Computed values

formula, space group, functional, result
Ta4GeC3, P63/mmc, PBEsol, density 13.88 g/cm³; energy above competing phases 16 meV/atom; states at Fermi level 0.38 per eV per atom
TiBiLiO4, "P21/c, No. 14", HSE06, calculated band gap 3.6 eV